First-principles data

r²SCAN with the coupling to phonons predicts that HgIn$_4$Te$_3$ (P2/c) has a γ (r2SCAN) of 10.36 mJ/(mol K²).